First-principles data

W₂PtRu (space group #38) was studied in vdW-DF3-opt2 (remark: doubtful: it includes the strain energy of another functional's geometry), where its energy of formation equals 0.0 eV/atom.
Within DFT (PBEsol), ScAgZnAl (space group #216) is found to have an energy of formation of -0.4 eV/atom.
Hf2TaSe2Te4 (space group P3m1) was studied in HSE06 hybrid DFT (remark: doubtful: it includes the strain energy of another functional's geometry), where its energy of formation equals -1.0 eV/atom.
HfTaNbC₂ (space group #44) was studied in MS-PBEl (remark: doubtful: it includes the strain energy of another functional's geometry), where its energy of formation equals -0.7 eV/atom.
Within MS0, SrZn₂F₆ (space group #12) (remark: doubtful: it includes the strain energy of another functional's geometry) is found to have an energy of formation of -2.8 eV/atom.
ZrTi₃Ag₂Cu₂ (space group #107) was studied in PET-OMat-S (machine-learned potential), where its energy of formation equals -0.1 eV/atom.
La₂S₃ (space group #12) was studied in DFT-LDA (remark: doubtful: it includes the strain energy of another functional's geometry), where its energy of formation equals -2.1 eV/atom. In the lab, La2S3 (phase not stated) shows a formation enthalpy of -289 kcal/mol (298 K).
Within DFT (PBEsol), Hg₃Zn₂STe₄ (space group #8) is found to have an energy of formation of -0.3 eV/atom.
Within r2SCAN+rVV10, ScHfRuPt (space group #216) is found to have an energy of formation of -0.9 eV/atom.
Within r2SCAN meta-GGA, InBiS₂ (space group #13) (remark: doubtful: it includes the strain energy of another functional's geometry) is found to have an energy of formation of -0.6 eV/atom.
Within mBEEF, CaLa₂In (space group #123) is found to have an energy of formation of -0.3 eV/atom.
Within DFT (PBEsol), MnPt₂Ga (space group #225) is found to have an energy of formation of -0.4 eV/atom.